At the HSE06 level, rhombohedral LuCaSe2 (space group R-3m, No. 166) shows a calculated band gap of 0.00 eV. According to vdW-DF-cx, orthorhombic SnSr3BaGe3 (space group Pmm2, No. 25) has a formation energy of -0.76 eV/atom. At the r2SCAN level, GeSi3 (space group Cmcm) shows a volume of 20.7 Å³/atom. At the PBEsol level, ScTiCu4GeAl (space group P4/mmm) shows a volume of 13.7 Å³/atom.